Computed values

NaCaMnCl5 (space group C2/c) by r2SCAN+U+rVV10 → hole mass (at 5° from [101]) 2.3 m_e, hole mass (at 11° from [10−1]) 18 m_e
Cs2RaI4 (space group C2/m) by r2SCAN + SOC → r2SCAN gap with the coupling 3.65 eV
IrPtBi4 (space group P2/m, #10) by r2SCAN+rVV10 → shear modulus 16.1 GPa, Young's modulus 44.5 GPa, Poisson ratio 0.38, density 13.1 g/cm³, hydrostatic bulk modulus 63.2 GPa, universal anisotropy index 3.1
CaLa2FeO6 (space group P-1, #2) by r2SCAN+U → mean spins with what they induce (Fe) 2 μB